DFT results

amorphous HfO2 with 6.7 OH per nm², reaction InCp → In* + C5H5* (InCp = (cyclopentadienyl)indium), 1.19 nm² cell, gas at 10 Pa; transition-state theory on r2SCAN+rVV10 (remark: this method missed its lab check on sticking probabilities; one patch of a glass that a learned potential made; the product can fall back, so it assumes a further step that takes 1 s; with estimated vibrations); log10(r_net / s⁻¹) per site at 150 °C, competing reactions neglected -8.3; log10(r_net / s⁻¹) per site at 250 °C, competing reactions neglected -9.2; log10(r_net / s⁻¹) per site at 350 °C, competing reactions neglected -9.8; log10(r_net / s⁻¹) per site at 450 °C, competing reactions neglected -10.3